DFT results

According to r2SCAN+rVV10, HCoO2 (space group P21) has an average of the 6 shortest interatomic distances from the Co site of 1.900 Å.